First-principles data

At the r²SCAN level, Cu$_{2}$RhO$_{2}$F [No. 166] shows a formation energy from the elements of -0.91 eV atom⁻¹. At the r²SCAN level, Pt$_{2}$IrO$_{6}$ [No. 58] (remark: the magnetic order is undecided) shows a largest atom-resolved magnetic moment of 0.40 μB, a J$_{s}$ of 0.12 T, a magnitude of the spin polarisation P at the Fermi energy of 92 % and an energy of the lowest non-ferromagnetic order relative to the ferromagnetic state of 2.2 meV per magnetic atom. According to r²SCAN+U, BaCu$_{2}$O$_{3}$ [No. 141] has a spin-spiral energy gain over the lowest collinear state of 1.0 meV per magnetic atom, a spin-spiral rotation angle per unit length of 348 ° per nm, a spin-spiral wavelength λ of 10 Å and a canting angle from collinear alignment of the spin spiral's closest spins that rotate relative to each other of 71 deg. At the PBEsol+DMFT at 600 K, paramagnetic level, CrNb$_{11}$N$_{6}$ [No. 8] (double counting: following, bands: pbesol, kelvin: 600) shows a gap in the paramagnetic DMFT spectral function of 0.0 eV, a DMFT mass renormalization of 1.50, a DMFT Sommerfeld coefficient C$_{el}$/T per formula unit of 30.8 mJ/(mol K²), a DMFT persistent local moment of 1.32 μB and an instantaneous on-site magnetic moment m$_{inst}$ (DMFT) of 2.43 μB. At the r²SCAN level, PtSc$_{2}$ZrO$_{6}$ [No. 8] shows a mean atomic volume of 12.0 Å3/atom. At the r²SCAN+U level, LiFe$_{4}$GaO$_{8}$ [No. 216] shows a magnetic moment per atom of 0.00 μ_B/atom. In the lab, Li0.5Fe2Ga0.5O4 (alloy) shows a saturation moment per atom of 0.471 μB (78 K, quenched from 1200 °C). According to r²SCAN, Sn$_{4}$Si [No. 147] has a formation energy from the elements of 0.09 eV atom⁻¹. At the r²SCAN level, GaAl$_{2}$BN$_{4}$ [No. 131] shows a formation energy from the elements of -1.10 eV atom⁻¹. At the r²SCAN level, Mn4Ir2Si [Pmmm] shows a G-modulus of 85 GPa and a modulus of elasticity in tension of 213 GPa. According to r²SCAN, VMoC [No. 18] has a formation energy from the elements of -0.38 eV atom⁻¹. According to r²SCAN, the (01-12) surface of Ti2(CN2)3 [R-3c] has a work function of 4.35 eV. At the r²SCAN level, VMn2C2 [Cmcm] shows a crystal density of 6.35 g/cc, a cohesive energy E$_{c}$ of 5.42 eV atom⁻¹ and a DOS(E$_{F}$) of 0.403 per eV per atom. At the BEEF-vdW level, Cu$_{4}$AlTe$_{5}$ [No. 82] shows a magnetic moment per atom of 0.00 μ_B/atom. At the r²SCAN level, Li$_{2}$BaI$_{4}$ [No. 97] shows a crystal density of 4.17 g/cc, an E$_{hull}$ (compound itself excluded from the hull) of 36 meV atom⁻¹ and a cohesive energy E$_{c}$ of 3.11 eV atom⁻¹. At the r²SCAN level, ScRu$_{3}$Ge [No. 62] shows a formation energy from the elements of -0.46 eV atom⁻¹. According to r²SCAN, Ca$_{3}$ScAlSb$_{4}$ [No. 161] (spin-unpolarized) has a formation energy from the elements of -0.99 eV atom⁻¹. At the r²SCAN+rVV10 level, Hf$_{2}$PNS [No. 164] shows a magnetic moment per atom of 0.00 μ_B/atom. At the G0W0@r²SCAN level, CsSrSi$_{2}$NH$_{6}$F$_{22}$ [No. 1] (start: r²SCAN) shows a minimum direct G0W0 band gap (r2SCAN starting point) of 10.82 eV and a difference between the direct and fundamental band gaps (G0W0 from r2SCAN) of 0.00 eV. According to r²SCAN, CaRu$_{2}$Se$_{5}$ [No. 31] has a formation energy from the elements of -0.75 eV atom⁻¹. At the r²SCAN level, SnHfBaTe5 [No. 26] shows a calculated energy band gap of 0.50 eV. According to r²SCAN+rVV10, SrBiVO5 [P1] has a formation energy from the elements of -2.53 eV atom⁻¹. At the r²SCAN+U level, Be$_{4}$NiO$_{5}$ [No. 31] shows a magnetic moment per atom of 0.00 μ_B/atom. According to r²SCAN, ZrO2 [P42/nmc] has a magnetic moment per atom of 0.00 μ_B/atom. According to PBE0, Cs$_{2}$LaF$_{5}$ [No. 62] has a calculated energy band gap of 8.61 eV. According to r²SCAN, Al$_{2}$RuO$_{6}$ [No. 60] has a mean atomic volume of 9.3 Å3/atom. At the r²SCAN+rVV10 level, Fe2HfSe4 [C2/m] shows a largest atom-resolved magnetic moment of 3.03 μB, a J$_{s}$ of 0.00 T and an energy of the lowest non-ferromagnetic order relative to the ferromagnetic state of -66 meV per magnetic atom. At the r²SCAN level, Hf$_{5}$Fe$_{2}$Cu [No. 156] shows a formation energy from the elements of -0.10 eV atom⁻¹. According to r²SCAN+rVV10, CuCdSi3As5 [P1] has a crystal density of 4.86 g/cc, an E$_{hull}$ (compound itself excluded from the hull) of 27 meV atom⁻¹, a cohesive energy E$_{c}$ of 3.63 eV atom⁻¹ and a DOS(E$_{F}$) of 0.02 per eV per atom. At the r²SCAN+rVV10 level, the (310) surface of Tl2SeS [P4/mbm] shows a surface energy of 0.39 J/m^2. According to r²SCAN, Mn$_{2}$Pd$_{3}$ [No. 139] has a formation energy from the elements of -0.48 eV atom⁻¹. According to r²SCAN+U, YNiNbO$_{5}$ [No. 7] has a mean atomic volume of 11.7 Å3/atom. At the r²SCAN level, Cr7N [I4/mmm] shows a mean atomic volume of 12.1 Å3/atom.